Computed values

a-In-Hf-O (In:Hf = 5:1) containing an H_i defect, site mean
functional: HSE06 + transition-state theory with r2SCAN prefactors
remark: a learned potential made the glass; not checked against measurements; only 7 of 18 sites gave a value; in r2SCAN it would probably ionise first at some sites; a larger cell would probably lower r2SCAN's barrier at some sites
log10 of the lowest-barrier hop's rate per second (charge -1, from H on metal to a hydroxyl, at 100 °C): 2.7
log10 of the lowest-barrier hop's rate per second (charge -1, from H on metal to a hydroxyl, at 250 °C): 5.6
log10 of the lowest-barrier hop's rate per second (charge -1, from H on metal to a hydroxyl, at 400 °C): 7.2